Calculated properties

Q: What does MACE-MPA-0 (machine-learned potential) give for AlCu5Co [R3m]?
A: The formation energy is 0.0 eV/atom.

Q: What does PET-OMAD-S (machine-learned potential) give for Ga2IrZr [Cmcm] (remark: without LO-TO splitting)?
A: The highest zone-center phonon frequency is 243 cm-1.

Q: What does DFT-PBEsol give for the (100) surface of AlIn2PSb2 [I-4m2] (t_film = 4.4 Å)?
A: The ionization energy is 4.9 eV.

Q: What does r²SCAN+D3(BJ)-ATM give for a neutral vacant platinum site (VPt) (site 2 of 2) in Pt4RhTa5 [P4/mmm] (supercell size: 40 atoms, reference: pure elements)?
A: The formation energy is 3.8 eV.